Computed values

At the PBEsol+U level, lead titanate in No. 38 shows a calculated E_g (direct) of 2.691 eV.

According to HSE, Sn3Si3C4Ge2 in No. 156 has a calculated electronic band gap of 0.00 eV.

At the r²SCAN level, Ni2MnP in No. 123 shows a net magnetic moment μ of 0.00 μ_B/atom.

At the DSH level, C8H8OSe2 in P-1 shows a calculated E_g (direct) of 3.860 eV.

At the MS0 level, AgNa2LiO2 in No. 139 (remark: doubtful) shows a hole effective mass (harmonic mean over directions) of 2.158 mₑ.

At the GGA-PBEsol level, Al4GaB3P8 in No. 8 shows a hole effective mass (harmonic mean over directions) of 0.335 mₑ.

According to GGA-PBEsol, Mo2VZrN4 in No. 10 (P2/m order with 44% unlike pairs) has an electronic density of states near the Fermi level (within about 0.4 eV) of 0.453 states/eV per atom.

According to r²SCAN, CsIF2 in No. 166 has a density of 3.771 g/cm^3, a mean NN distance of 2.333 Å, a lattice constant a of 4.981 Å, a lattice constant c of 18.31 Å and a ⟨d⟩ from the I site to its 2 NNs of 2.101 Å.